Crystal; Symmetry; Theory; Magnetic moment [μB/atom]
monoclinic calcium yttrium telluride (Ca₃Y₂Te₆); C2/m; r²SCAN+rVV10; 0.0